DFT results

| compound | space group | case | method | remark | result |
|---|---|---|---|---|---|
| B6Ni12Y | No. 166 | DFT-r2SCAN optimised crystal structure | HSE06 + Boltzmann transport with a constant mean free path | not checked against measurements | three-axis-averaged transverse orbital Δρ/ρ(0) at Bℓ = 100 T nm (ℓ the mean free path) 2.4 %; three-axis-averaged transverse orbital Δρ/ρ(0) at Bℓ = 1000 T nm (ℓ the mean free path) 54 %; relative resistivity change from orbital motion in a longitudinal magnetic field, averaged over three axes at Bℓ = 100 T nm 1.2 %; relative resistivity change from orbital motion in a longitudinal magnetic field, averaged over three axes at Bℓ = 1000 T nm 24 % |
| hydroxylated α-cristobalite SiO2(101) (single silanols, 4.9 OH/nm²) | - | band of the antisymmetric C-H stretch of CH3 bonded to C (2 modes per cell) at the reacting site after the step O-H* + Si(nPr)Cl3 → O-Si(nPr)Cl2* + HCl, slab model with a cell area of 1.6 nm² | rev-vdW-DF2 | the product may have lower forms | mean length of the bonds involved in the stretch 1.102 Å |
| amorphous oxide with a metal composition of In:Ga:Zn = 2:3:1 | - | O atom (bonded to 2 Ga and 1 Zn at 1.82 to 2.00 Å), melt-quench model no. 2, without defects | LAK on r²SCAN geometries | such values missed their lab check; a learned potential made the glass | C_Q (e²qQ/h) of ¹⁷O 6.04 MHz |
| amorphous gallium zinc oxide with an atomic Ga:Zn ratio of 1:2 | - | O atom (bonded to 2 Ga and 2 Zn; 3.49 Å from the defect) at interstitial H (charge +1; as a hydroxyl; nearest metals Zn at 2.3 Å, Ga at 2.4 Å, Ga at 2.8 Å, Zn at 3.0 Å and Zn at 3.1 Å) | HSE06 on r²SCAN geometries | such values missed their lab check; a learned potential made the glass; includes a lasting rearrangement of the glass | C_Q (e²qQ/h) of ¹⁷O 4.00 MHz |
| Si dangling bond (backed by three N) with P in place of the Si near the interface of Si3N4 on the polar faces of GaN | - | Si3N4/GaN interface #2 (N-polar, (000-1)), 1.0 Å on the amorphous Si3N4 side | HSE | one site in one model; the glass itself may hold the carrier; this method missed its lab check | Fermi level position above the GaN VBM where the stable charge state changes between 0 and -1 3.12 eV |
| L12 Al3Li(111) with a flat, clean surface | - | lateral cell area of 111 Å² | r²SCAN | not checked against measurements | share of surface-reflected electrons that conserve k∥ 1; R_inter (fraction of electrons reflected into another band) 0.36 |
| amorphous InGaZnO4 of low density (4.75 g/cm³) | - | O atom (of a hydroxyl; neighbours Zn at 2.01 Å (which has 4 O), Ga at 2.15 Å (5 O), In at 2.30 Å (5 O); H at 0.993 Å; 0.99 Å from the defect) at interstitial H (charge +1; as a hydroxyl; nearest metals Zn at 2.5 Å, Ga at 2.6 Å, Zn at 2.6 Å, In at 2.6 Å and In at 2.8 Å) | LAK ΔSCF on r²SCAN geometries | a learned potential made the glass; without the cell's charged background, about 0.2 eV higher per unit of positive charge | O 1s XPS binding energy shift vs. the mean over O atoms in the defect-free film 2.05 eV |
| electron-impact cracking of MoOCl2 gas to MoCl2⁺ + O + 2e⁻ | - | - | ωB97M-V//ωB97X-D3(BJ) | not checked against measurements | reaction threshold energy from thermochemistry at 0 K 15.21 eV |
| cubic In2O3 | - | Cr substitutional on In (Cr_In), C2-symmetric In site, charge +1, 2 unpaired electrons, no free-carrier scattering, 1e20 defects/cm³ | PBEsol (partly with r²SCAN force constants) + T-matrix and Boltzmann transport | the same calculation in r2SCAN missed its lab check on dopants that give free carriers; leaves out scattering by the defect's spin or reorientation | mean phonon-defect scattering rate at 0.5 THz (mass perturbation only) 0.0050 ns⁻¹; mean phonon-defect scattering rate at 1 THz (mass perturbation only) 0.077 ns⁻¹; mean phonon-defect scattering rate at 1.5 THz (mass perturbation only) 0.38 ns⁻¹; mean phonon-defect scattering rate at 2 THz (mass perturbation only) 1.2 ns⁻¹; mean phonon-defect scattering rate at 3 THz (mass perturbation only) 6.3 ns⁻¹; mean phonon-defect scattering rate at 4 THz (mass perturbation only) 23 ns⁻¹ |
| amorphous indium gallium oxide with an atomic In:Ga ratio of 2:1 | - | O atom (neighbours Ga at 1.89 Å (which has 4 O), Ga at 1.94 Å (4 O), In at 2.39 Å (6 O); 3.24 Å from the defect) at an O vacancy (charge 0; the missing O was bonded to 1 In and 2 Ga; nearest metals In at 1.7 Å, Ga at 1.8 Å, Ga at 2.5 Å, Ga at 3.3 Å and In at 3.4 Å) | r²SCAN | such values missed their lab check; a learned potential made the glass; includes a lasting rearrangement of the glass | C_Q (e²qQ/h) of ¹⁷O -4.30 MHz; η (EFG) 0.84 |
| polar orthorhombic (Pca21) Hf0.5Zr0.5O2 with S on 6.25% of the anion sites | - | 0 GPa, Hf16Zr16O60S4 quasirandom supercell, single configuration, single domain, 1-axis on the long axis, 3-axis on the polarization vector as defined from cubic fluorite | HSE | not checked against measurements | piezoelectric stress constant e33 -1.53 C m⁻²; piezoelectric stress constant e31 -1.40 C m⁻²; piezoelectric stress constant e32 -1.50 C m⁻²; piezoelectric stress constant e15 -0.16 C m⁻²; piezoelectric stress constant e24 0.66 C m⁻² |
| Si(nPr)(OMe)3 adsorbed on bare RuO2(110) | - | not dissociated, surface concentration 0.85E14 cm-2 | rev-vdW-DF2 | - | length of the shortest adsorbate-to-surface O-Ru bond 2.19 Å |
| V_O+H complex in a-InZnO with In:Zn = 1:3 | - | averaged across sites, EF at the CBM, relative to half the O2 and half the H2 energies | HSE06 (relaxed in HSE06) | a learned potential made the glass; not checked against measurements; some of its traps are shallow in r2SCAN, and may ionise in a larger cell | energy required to form the defect in charge state -1 4.86 eV |
| gas-phase NH3⁺ formation via e⁻ + Mo(CO)2(NH3) → Mo(CO)2 + NH3⁺ + 2e⁻ | - | - | r²SCAN-D4//ωB97X-D3(BJ) | not checked against measurements; a ground state's spin is unsure | reaction threshold energy from thermochemistry at 0 K 11.14 eV |
| reaction cyclo[CH2CH2CHCHCH]* → CpH* + H* on Si-terminated hexagonal MoSi2(10-11) | - | - | harmonic transition-state theory on r²SCAN+rVV10//rev-vdW-DF2 | the same calculation in rev-vdW-DF2 missed its lab check on barriers | lg(k_fwd/s⁻¹) at 200 °C 3.8; lg(k_fwd/s⁻¹) at 300 °C 5.6; lg(k_fwd/s⁻¹) at 400 °C 6.9; log10 of the reverse reaction rate per site in s⁻¹ at unit coverages and 300 °C 3.1 |
| the aqueous reaction H2O2 + Ge(OH)2(OGeH3)2 → Ge(OH)2(OOH)(OGeH3) + GeH3(OH) | - | undissociated molecules at 1 mol/L in pure water, no explicit solvent | r²SCAN-D4/SMD//B3LYP-D4 | checked against only a few measurements | Gibbs free energy change for the reaction at 25 °C 11.2 kJ/mol |
| AlH2F* → AlH2* + F* on Al/Rh-terminated RhAl(110) | - | - | optB88-vdW//rev-vdW-DF2 | the same calculation in rev-vdW-DF2 missed its lab check; the saddle has no imaginary mode on a rigid slab | barrier height from the adsorbed reactant to the transition state 1.27 eV; transition-state energy relative to the gas-phase reactant -1.59 eV |
| Al/Co-terminated CoAl(110) with one Co atom 0.2 Å below the surface replaced by Ge | - | - | rev-vdW-DF2 | this method missed its lab check on pure metals | energy to replace one cobalt atom with germanium, using solid germanium and ferromagnetic solid cobalt as reservoirs 0.16 eV; segregation energy relative to the equivalent site 4.1 Å below the surface (negative if this site is favored) -2.54 eV |
| CH2CH* → C2H2* + H* on Al/Sc-terminated Al3Sc(111) | - | - | optB88-vdW//rev-vdW-DF2 | not checked against measurements | energy change of the surface reaction, each species adsorbed on its own -0.32 eV |
| wurtzite-type AlN with strontium substituted on 4.17% and zirconium on 4.17% of the cation sites | - | fully relaxed Al44Sr2Zr2N48 supercell, one special quasi-random structure | GGA-PBEsol | the same calculation in r2SCAN+rVV10 missed its lab check | ε∞,⊥ 4.88; optical dielectric constant along the c-axis 5.11 |
| gas-phase dissociative electron attachment e⁻ + AlMe2(SiH3) → AlMe2 + SiH3⁻ | - | - | B2GP-PLYP-D3(BJ)//ωB97X-D3(BJ) | not checked against measurements | reaction threshold energy from thermochemistry at 0 K 1.72 eV |
| TaI4 adsorbed on Si-terminated TaSi2(10-12) | - | - | rev-vdW-DF2 | this method missed its lab check | adsorption energy E_ads (negative = bound) -3.82 eV; reaction energy of formation from solid tantalum, gaseous HI and gaseous H2 -5.87 eV |
| bare (110) face of tungsten | - | tetrakis(tert-butoxo)hafnium adsorbed on a full inhibitor layer of pyridine (bound by pyridine → C5H4N* + ½ H2; 4.7 per nm²), 1.48 nm² periodic slab model | transition-state theory on rev-vdW-DF2//r²SCAN+rVV10 | not checked against measurements; with estimated vibrations | log10 of the first-order rate constant for molecular desorption in s⁻¹ at 150 °C 12.8 |
| F2(ads) on bare monoclinic-phase ZrO2(-111) | - | coverage 0.75 per nm², reacted: split into 2 × F (on Zr), 1 F-F bond opened | r²SCAN+rVV10 | not checked against measurements | adsorption energy with surface reaction, referenced to the gas-phase molecule (exothermic negative) -4.47 eV |